Calculated properties

Within transition-state theory on r²SCAN+rVV10, the reaction O-H* + Ru(tmm)(CO)3 → O-Ru(CO)3(tmm·H)* (Ru(tmm)(CO)3 = tricarbonyl(trimethylenemethane)ruthenium) on aminated (001) surface of monoclinic HfO₂ with bridging NH₂ and OH densities of 3.8 and 3.8 nm⁻², respectively (surface cell area 1.06 nm², p = 10 Pa) (remark: this method missed its lab check on sticking probabilities; a lower path may exist; a lower, reacted state exists; crowded by its periodic images; the slab has a lower form; with estimated vibrations) is found to have a lg(r_net / s⁻¹) per site, competing pathways excluded, T = 150 °C of -22.2, a lg(r_net / s⁻¹) per site, competing pathways excluded, T = 250 °C of -17.9, a lg(r_net / s⁻¹) per site, competing pathways excluded, T = 350 °C of -15.0 and a lg(r_net / s⁻¹) per site, competing pathways excluded, T = 450 °C of -12.8.
The reaction SiH2(NEt2)2 → SiH2(NEt2)* + NEt2* (SiH2(NEt2)2 = bis(diethylamino)silane) at a full inhibitor layer of butanethiol (bound by BuSH → C4H9S* + ½ H2; 6.1 per nm²) on clean W(110) (surface cell area 1.48 nm², p = 10 Pa) was studied in transition-state theory on r²SCAN+rVV10 (remark: not checked against measurements; from a constrained structure, not a true saddle; the final products' energy is unknown; the inhibitors move aside, over an unknown barrier; with estimated vibrations), where its lg(r_net / s⁻¹) per site, competing pathways excluded, T = 150 °C equals -98.8, its lg(r_net / s⁻¹) per site, competing pathways excluded, T = 250 °C equals -80.5 and its lg(r_net / s⁻¹) per site, competing pathways excluded, T = 350 °C equals -68.0.